According to r²SCAN+rVV10, C₅H₄Br₂S₄ (space group P2₁/c) has a C–H nearest-neighbor distance of 1.09 Å, a C–C nearest-neighbor distance of 1.36 Å, a C–S nearest-neighbor distance of 1.65 Å and a C–Br nearest-neighbor distance of 1.88 Å. At the HSE06 level, C6H24B2CrN2 (space group C2/c) shows a calculated electronic band gap of 4.47 eV. According to r2SCAN, YAu₂InGa intermetallic (space group P4/nmm) has a bare Drude plasma energy of 5.65 eV, a lowest plasmon energy of 11.74 eV, a −ε1/ε2 at 633 nm of 0.24, an αs (opaque sample) of 38 %, a light transmittance τv of a 10 nm layer of 32 % and a width of the hyperbolic region of 0.00 eV. According to r²SCAN+U+rVV10, CoCl₂·2H₂O (space group C2/m) has a Co 3d electron count per atom (filled states) of 7.2, a band center ε_3d − E_VBM of occupied Co states of -2.49 eV, an O 2p electron count per atom (filled states) of 5.1, a band center ε_2p − E_VBM of occupied O states of -4.77 eV, a H 1s electron count per atom (filled states) of 0.4 and a band center ε_1s − E_VBM of occupied H states of -7.55 eV. At the r2SCAN level, K3Co2H9 (space group P63/mmc) shows a calculated minimum direct band gap of 1.84 eV. At the r2SCAN level, La₃Pt₂Zn₄ intermetallic (space group C2/m) shows a reflectance trough wavelength of 410 nm and a reflectance R(λ_dip) of 37 %. At the HSE06 level, Li1 S1 Se1 Ta1 (space group P6₃mc) shows a calculated minimum direct band gap of 1.99 eV, a calculated fundamental gap including spin–orbit effects of 1.01 eV and a calculated minimum vertical band gap in the presence of SOC of 1.75 eV. According to r2SCAN, Ca₅Mg₂In intermetallic (space group Pbam) has an In 5s electron count per atom (filled states) of 1.7, an EF-referenced center of mass of the occupied In 5s partial DOS of -5.21 eV, an In 5p electron count per atom (filled states) of 3.7 and an EF-referenced center of mass of the occupied In 5p partial DOS of -1.24 eV. According to r2SCAN, the 193Ir Mössbauer spectrum of Fe3IrPt4 (space group Pmma) has a chemical isomer shift of Ir relative to iridium metal of -0.17 mm/s. At the r2SCAN level, CaHfPd₂ intermetallic (space group P4/mmm) shows a bare plasma frequency ωpl of 4.90 eV, a Fermi velocity vF (rms) of 5.76 ×10⁵ m/s, a resistivity–mean free path product (ρλ) of 12.6 ×10⁻¹⁶ Ω m², a lowest plasma frequency ωp of 4.40 eV, a maximum plasma energy ħω_p of 5.13 eV and a resistivity–mean free path product along the best axis of 12.1 ×10⁻¹⁶ Ω m². According to r2SCAN, Sr₂Ca₃Ga₂ intermetallic (space group C2/m) has a compression modulus of 22 GPa. At the r2SCAN level, the zirconium bismuth phosphide Zr₂BiP (space group R3m) shows an average Bader volume of Zr of 15.5 Å^3, an average Bader volume of Bi of 33.0 Å^3 and an average Bader volume of P of 24.2 Å^3. According to r²SCAN shifted to the HSE06 gap, orthorhombic BiTaO₄ has a direct optical absorption onset E_onset at 1 μm⁻¹ of 4.77 eV, a calculated absorption edge offset above Eg of 0.31 eV, a direct optical absorption onset E_onset at 10 μm⁻¹ of 5.17 eV, a coefficient of direct absorption for 589 nm light of 0.00 per μm and a η_max of an ideal 0.5 μm thick solar cell (direct transitions only) of 0.0 %. At the r²SCAN+rVV10 level, N1 Sb2 Sr4 (space group I4/mmm) shows a principal component of the electric field gradient at the antimony site of -1.68 ×10²¹ V/m², a Sb quadrupolar asymmetry parameter ηQ of 0.00, an absolute value of eQV_zz/h at the antimony nucleus of 22.1 MHz, a highest Sb NQR frequency of 6.63 MHz, a principal component of the electric field gradient at the nitrogen site of 0.33 ×10²¹ V/m² and a N quadrupolar asymmetry parameter ηQ of 0.00. According to r2SCAN, ScIr₂Al₂ intermetallic (space group P4/mbm) has a bare Drude plasma energy of 4.90 eV, a minimum principal-axis bare plasma energy ħω_p,min of 4.79 eV, a lowest plasmon energy of 19.65 eV, a −ε1/ε2 at 633 nm of 0.23, an αs (opaque sample) of 41 % and a light transmittance τv of a 10 nm layer of 30 %. According to r2SCAN, the tungsten chromium boride W₂CrB₂ (space group P4/mbm) has a compression modulus of 329 GPa. According to r²SCAN+rVV10, Sn5TeSe4 (space group I4) has a ΔEf of -0.40 eV/atom. According to r2SCAN, Sc₄Mg₃Pt intermetallic (space group P4/mmm) has a Sc–Pt nearest-neighbor distance of 2.86 Å and a Sc–Mg nearest-neighbor distance of 3.08 Å. At the r2SCAN level, the 155Gd Mössbauer spectrum of GdAsS (space group Pnma) shows a Gd Mössbauer isomer shift with respect to a source in SmPd₃ of 0.60 mm/s, an electric quadrupole interaction parameter eQV_zz for gadolinium of 1.65 mm/s, a principal component of the electric field gradient at the gadolinium site of 3.74 ×10²¹ V/m² and a Gd quadrupolar asymmetry parameter ηQ of 0.46. At the r2SCAN level, the scandium rhodium germanide Sc₄Rh₇Ge₆ (space group Im-3m) (remark: metallic, and in good metals electrons carry most of the heat) shows a carrier thermal conductivity at 300 K according to the Wiedemann–Franz law of 17 W/m-K, a bulk modulus divided by modulus of rigidity of 1.78, a longitudinal wave velocity of 5.91 km s⁻¹, a sound velocity vT (shear mode) of 3.35 km s⁻¹, an average sound velocity of 3.73 km s⁻¹, a TD of 442 K and a κ_min of 1.1 W/m-K. At the r²SCAN+rVV10 level, Au1 Br1 Cl3 Ga1 (space group P1) shows a volume of 28.3 Å3/atom. According to r2SCAN, Mn2As (space group Pm) has a (ρλ)_max (worst transport axis) of 74.7 ×10⁻¹⁶ Ω m². According to r2SCAN, Gd(CN2)Cl (space group P21/m) has an average QTAIM charge of Gd of 2.17 e, an average QTAIM charge of C of 1.80 e, an average QTAIM charge of N of -1.61 e and an average QTAIM charge of Cl of -0.74 e. According to r²SCAN+rVV10, the barium gallium arsenide Ba₃GaAs (space group C2/m) has a principal component of the electric field gradient at the gallium site of -1.12 ×10²¹ V/m², a Ga quadrupolar asymmetry parameter ηQ of 0.32, an absolute value of eQV_zz/h at the gallium nucleus of 4.65 MHz, a highest Ga NQR frequency of 2.36 MHz, a principal component of the electric field gradient at the arsenic site of 2.86 ×10²¹ V/m² and an As quadrupolar asymmetry parameter ηQ of 0.71.